Calculated properties

compound; space group; system; functional; remark; anisotropic component (A∥ − A_iso)/2 of the ⁹¹Zr hyperfine tensor [MHz]
monoclinic ZrO₂; -; C_{O} defect, charge +3, spin 1/2, on the O site with 3 Zr at a mean 2.09 Å, about C1 symmetry, nucleus: Zr with 7 O at 2.09 to 2.23 Å, 2.92 Å from the atom with the most spin; HSE; the isotropic part lacks core polarization; -1.76
HfZrO₄; #7; Va_{Zr} defect, polar orthorhombic phase, Hf and Zr in alternate (001) planes, charge -3, spin 1/2, about C1 symmetry, nucleus: Zr with 7 O at 2.01 to 2.28 Å, 2.13 Å from the atom with the most spin; HSE; "this charge is never the stable one; the isotropic part lacks core polarization"; -1.23